TiCoPt3Si10 (R3m) / PET-OMat-S (machine-learned potential) / frequency of the lowest Γ-point optical mode (negative values denote imaginary frequencies): 22.18 cm^-1